Simulation summary

VPt3S2Se6, Rh on the Pt site (site 3 of 3) in a sheet, doped with 11.1% rhodium by HISS (remark: doubtful) → CBM depth below vacuum 5.7 eV
Ga4GeSb2Te (100) in I-42m, 6.0 Å thick film by PBEsol → CBM depth below vacuum 4.5 eV
cesium rubidium copper antimonide Cs4RbCuSb2 in R-3m, (11-20) face, 12.7 Å thick film by PBEsol+D3 → CBM depth below vacuum 0.8 eV
Cd3S2Te (11-20) in P3m1, 6.4 Å thick film by HSE06 → CBM depth below vacuum 3.7 eV
lithium thallium gallium fluoride LiTl2GaF6 in P-3m1, (11-20) face, 8.8 Å thick film by PBEsol → CBM depth below vacuum 2.5 eV
ZrBrCl in R3m, two-dimensional (2D) nanosheet, 3L by HSE06+D3(BJ) (remark: doubtful) → CBM depth below vacuum 3.6 eV
Y2SSe2 (010) in Immm, 11.2 Å thick film by PBEsol → CBM depth below vacuum 4.3 eV
SnGeSe2 in P21/c, sheet, 1 layer by r2SCAN → CBM depth below vacuum 3.3 eV
cadmium zinc oxide CdZn2O3 in Cc, (010) face, 5.0 Å thick film by r2SCAN → CBM depth below vacuum 4.2 eV
SiSn (110) in Pnnm, 9.8 Å slab, dangling bonds saturated with H by HSEsol → CBM depth below vacuum 3.5 eV
barium silver telluride BaAg2Te2 in Pnma, (010) face, 4.6 Å thick film by HSE06 → CBM depth below vacuum 2.7 eV
Rb3AuSn4 intermetallic in Pmmn, (100) face, 10.6 Å thick film by HSE06 → CBM depth below vacuum 2.8 eV
lithium uranium oxide Li4UO5 in I4/m, (110) face, 18.9 Å thick film by HSE06 → CBM depth below vacuum 2.4 eV
In5NP2Sb2 (11-20) in R3m, 8.4 Å thick film by PBEsol → CBM depth below vacuum 4.4 eV
magnesium zinc sulfide MgZnS2 in Pnma, (010) face, 7.3 Å thick film by HISS (remark: doubtful: the cells may differ in a second way, such as a distortion that only some of them made, so their differences needn't come from the stated change) → CBM depth below vacuum 2.9 eV
Bi2SSe2 (001) in Pnma, 11.5 Å thick film by HISS → CBM depth below vacuum 4.2 eV